Computed values

Calculations on MeCHO adsorbed on bare Co(0001) (coverage 1.19 per nm², intact) with r2SCAN+rVV10 yield a minimum O-Co distance between adsorbate O and surface Co of 2.02 Å, a minimum C-Co distance between adsorbate C and surface Co of 1.99 Å, a largest Δd(C-O) on adsorption of 0.166 Å, a largest Δd(C-H) on adsorption of -0.023 Å and a largest change in carbon-carbon bond length on adsorption of 0.000 Å.